Simulation summary

1. amorphous In-Ga-Zn oxide (In:Ga:Zn = 4:2:3), O atom (bonded to 4 In; 2.97 Å from the defect) at interstitial H (charge +1; as a hydroxyl; nearest metals Zn at 2.5 Å, In at 2.6 Å, Ga at 2.6 Å, In at 3.3 Å and Ga at 3.4 Å): r2SCAN (remark: not checked against measurements; a learned potential made the glass; includes a lasting rearrangement of the glass; without the cell's charged background, about 0.2 eV higher per unit of positive charge; with the core hole its sign may differ) initial-state oxygen 1s core-electron binding energy minus its mean value in the film without defects 0.21 eV, O 1s binding energy shift in the initial-state approximation, relative to the same atom without the defect -0.13 eV
2. low-density a-InGaZnO$_4$ model with ρ = 5.24 g·cm⁻³, O atom (bonded to 1 In and 3 Zn; 3.11 Å from the defect) at an O vacancy holding one H (charge -1; as H on metal; the missing O was bonded to 2 In and 2 Zn; nearest metals Zn at 2.1 Å, In at 2.2 Å, In at 2.3 Å, Zn at 2.3 Å and Ga at 3.4 Å): r2SCAN (remark: not checked against measurements; a learned potential made the glass; it may ionize in a larger cell; metals trap two of the electrons, and in HSE06 such forms are almost never as stable as charge +1; without the cell's charged background, about 0.2 eV higher per unit of positive charge; with the core hole its sign may differ) initial-state oxygen 1s core-electron binding energy minus its mean value in the film without defects 0.03 eV, O 1s binding energy shift in the initial-state approximation, relative to the same atom without the defect 0.07 eV
3. amorphous InGaZnO_x (In/Ga/Zn molar ratio 3/1/2), O atom (bonded to 2 In and 1 Ga; 3.35 Å from the defect) at an O vacancy (charge 0; the missing O was bonded to 1 In and 3 Zn; nearest metals In at 1.7 Å, Zn at 2.0 Å, Zn at 2.3 Å, Zn at 2.5 Å and Zn at 3.4 Å): r2SCAN (remark: not checked against measurements; a learned potential made the glass; it may ionize in a larger cell; with the core hole its sign may differ) initial-state oxygen 1s core-electron binding energy minus its mean value in the film without defects -0.06 eV, O 1s binding energy shift in the initial-state approximation, relative to the same atom without the defect -0.10 eV
4. amorphous InGaZnO_x (In/Ga/Zn molar ratio 10/1/1), O atom (bonded to 3 In; 2.75 Å from the defect) at interstitial H (charge -1; as H on metal; nearest metals In at 1.8 Å, In at 2.7 Å, In at 2.7 Å, In at 3.1 Å and In at 3.1 Å): r2SCAN (remark: not checked against measurements; a learned potential made the glass; usually not the lowest form at this charge; without the cell's charged background, about 0.2 eV higher per unit of positive charge; with the core hole its sign may differ) initial-state oxygen 1s core-electron binding energy minus its mean value in the film without defects -0.25 eV, O 1s binding energy shift in the initial-state approximation, relative to the same atom without the defect -0.14 eV
5. amorphous Ga-Zn oxide (Ga:Zn = 1:1), O atom (bonded to 2 Ga and 2 Zn; 2.54 Å from the defect) at interstitial H (charge -1; as H on metal; nearest metals Zn at 1.7 Å, Zn at 1.9 Å, Ga at 2.4 Å, Ga at 3.2 Å and Zn at 3.3 Å): r2SCAN (remark: not checked against measurements; a learned potential made the glass; usually not the lowest form at this charge; without the cell's charged background, about 0.2 eV higher per unit of positive charge; with the core hole its sign may differ) initial-state oxygen 1s core-electron binding energy minus its mean value in the film without defects 0.03 eV, O 1s binding energy shift in the initial-state approximation, relative to the same atom without the defect -0.26 eV
6. amorphous In-Zn-O with In:Zn = 1:3, O atom (bonded to 2 In and 2 Zn; 2.87 Å from the defect) at an O vacancy (charge 0; the missing O was bonded to 2 In and 2 Zn; nearest metals In at 1.4 Å, Zn at 2.1 Å, In at 2.7 Å, Zn at 3.2 Å and Zn at 3.3 Å): r2SCAN (remark: not checked against measurements; a learned potential made the glass; includes a lasting rearrangement of the glass; with the core hole its sign may differ) initial-state oxygen 1s core-electron binding energy minus its mean value in the film without defects 0.29 eV, O 1s binding energy shift in the initial-state approximation, relative to the same atom without the defect 0.26 eV
7. amorphous InGaZnO_x (In/Ga/Zn molar ratio 1/2/1), O atom (bonded to 1 In and 2 Ga; 2.42 Å from the defect) at interstitial H (charge -1; as H on metal; nearest metals Zn at 1.6 Å, In at 2.2 Å, Ga at 2.2 Å, Ga at 3.3 Å and Zn at 3.6 Å): r2SCAN (remark: not checked against measurements; a learned potential made the glass; usually not the lowest form at this charge; includes a lasting rearrangement of the glass; without the cell's charged background, about 0.2 eV higher per unit of positive charge; with the core hole its sign may differ) initial-state oxygen 1s core-electron binding energy minus its mean value in the film without defects -0.18 eV, O 1s binding energy shift in the initial-state approximation, relative to the same atom without the defect -0.09 eV
8. amorphous In-Ga-Zn oxide (In:Ga:Zn = 2:3:1), O atom (bonded to 1 In and 2 Ga; 3.16 Å from the defect) at an O vacancy (charge 0; the missing O was bonded to 2 In, 1 Ga and 1 Zn; nearest metals Ga at 1.6 Å, In at 1.7 Å, Zn at 2.1 Å, In at 2.5 Å and In at 3.5 Å): r2SCAN (remark: not checked against measurements; a learned potential made the glass; with the core hole its sign may differ) initial-state oxygen 1s core-electron binding energy minus its mean value in the film without defects 0.40 eV, O 1s binding energy shift in the initial-state approximation, relative to the same atom without the defect -0.15 eV
9. amorphous In-Zn-O with In:Zn = 2:1, O atom (bonded to 4 In; 3.59 Å from the defect) at an O vacancy (charge +2; the missing O was bonded to 3 In; nearest metals In at 2.1 Å, In at 2.6 Å, In at 3.4 Å, In at 3.5 Å and In at 3.5 Å): r2SCAN (remark: not checked against measurements; a learned potential made the glass; without the cell's charged background, about 0.2 eV higher per unit of positive charge; with the core hole its sign may differ) initial-state oxygen 1s core-electron binding energy minus its mean value in the film without defects 0.23 eV, O 1s binding energy shift in the initial-state approximation, relative to the same atom without the defect 0.11 eV
10. amorphous InGaZnO_x (In/Ga/Zn molar ratio 2/2/1), O atom (bonded to 1 In, 2 Ga and 1 Zn; 2.68 Å from the defect) at interstitial H (charge -1; as a hydroxyl; nearest metals Ga at 2.7 Å, Zn at 2.7 Å, In at 2.9 Å, In at 2.9 Å and In at 3.1 Å): r2SCAN (remark: not checked against measurements; a learned potential made the glass; metals trap two of the electrons, and in HSE06 such forms are almost never as stable as charge +1; without the cell's charged background, about 0.2 eV higher per unit of positive charge; with the core hole its sign may differ) initial-state oxygen 1s core-electron binding energy minus its mean value in the film without defects 0.40 eV, O 1s binding energy shift in the initial-state approximation, relative to the same atom without the defect 0.24 eV
11. amorphous InGaZnO_x (In/Ga/Zn molar ratio 2/1/2), O atom (bonded to 3 In and 1 Zn; 2.45 Å from the defect) at an O vacancy holding one H (charge +1; as H on metal; the missing O was bonded to 2 In and 2 Zn; nearest metals In at 2.1 Å, In at 2.3 Å, Zn at 2.5 Å, Zn at 3.1 Å and In at 3.7 Å): r2SCAN (remark: not checked against measurements; a learned potential made the glass; without the cell's charged background, about 0.2 eV higher per unit of positive charge; with the core hole its sign may differ) initial-state oxygen 1s core-electron binding energy minus its mean value in the film without defects 0.26 eV, O 1s binding energy shift in the initial-state approximation, relative to the same atom without the defect 0.16 eV
12. amorphous InGaZnO_x (In/Ga/Zn molar ratio 3/2/1), O atom (bonded to 2 In and 2 Ga; 2.47 Å from the defect) at an O vacancy holding two H (charge 0; as two H on metals; the missing O was bonded to 2 In and 1 Zn; nearest metals In at 2.0 Å, Zn at 2.3 Å, In at 2.4 Å, Ga at 2.8 Å and Ga at 3.4 Å): r2SCAN (remark: not checked against measurements; a learned potential made the glass; with the core hole its sign may differ) initial-state oxygen 1s core-electron binding energy minus its mean value in the film without defects 0.42 eV, O 1s binding energy shift in the initial-state approximation, relative to the same atom without the defect 0.07 eV